We ran PBEsol on r2SCAN geometries on Ir on Ru's site at the top of the slip by 1/3[-12-10] on (10-10) in Ru (P63/mmc) (remark: not checked against measurements; the reference site may not be converged) and found that its segregation energy (on the site nearest the fault plane, negative if bound) is -0.018 eV.
When Pt on Cu's site at the top of the slip by 1/2[1-10] on (110) in Cu (Fm-3m) is calculated with RPBE on r2SCAN geometries (remark: not checked against measurements), the segregation energy (on the site nearest the fault plane, negative if bound) is 0.161 eV and the segregation energy (on the lowest site near the fault, negative if bound) is 0.005 eV.
We ran PBEsol on r2SCAN geometries on Y on Al's site at the I2 stacking fault on (0001) in AlN (P63mc) (charge 0) (remark: not checked against measurements) and found that its segregation energy (on the site nearest the fault plane, negative if bound) is 0.059 eV and its segregation energy (on the lowest site near the fault, negative if bound) is -0.047 eV.
When Hf_Si at a single Shockley stacking fault (1SSF) of type (4,2) on (0001) in SiC (silicon carbide) (P63mc, no. 186) (6H stacking, Zhdanov indices ordered towards the Si face, total charge 0 e) is calculated with PBEsol on r2SCAN geometries (remark: not checked against measurements), the segregation energy (on the site nearest the fault plane, negative if bound) is 0.143 eV and the segregation energy (on the lowest site near the fault, negative if bound) is -0.010 eV.
We ran BEEF-vdW on rescaled rev-vdW-DF2 geometries on substitutional Cu on the Si site 2.3 Å below the Mo/Si-terminated (110) surface of tetragonal MoSi2 (remark: the same calculation in rev-vdW-DF2 missed its lab check on pure metals; reference state: run without spin, though it may be magnetic) and found that its segregation energy (from the like site 4.5 Å deep, negative if this site is favored) is -0.02 eV.
When As substituting for one Si atom at a depth of 3.0 Å in Co/Si-terminated CoSi(100) is calculated with rev-vdW-DF2 (remark: this method missed its lab check on pure metals), the segregation energy (from the like site 4.4 Å deep, negative if this site is favored) is -0.10 eV.
When S substituting for As at the (110) antiphase boundary in InAs (indium arsenide) (F-43m, no. 216) (translated along the interface relative to the ideal geometry, total charge +1) is calculated with r2SCAN (remark: not checked against measurements; the reference site may not be converged), the segregation energy (on the site nearest the fault plane, negative if bound) is 0.516 eV and the segregation energy (on the lowest site near the fault, negative if bound) is -0.073 eV.
We ran r2SCAN on substitutional As solute on the N site at the (0001) deformation fault (I2) in GaN (gallium nitride) (P63mc, no. 186) (defect charge of 0) (remark: not checked against measurements) and found that its segregation energy (on the site nearest the fault plane, negative if bound) is -0.104 eV and its change in the fault energy per 1% of sites (estimated for a dilute random solution) is -2.6 mJ/m².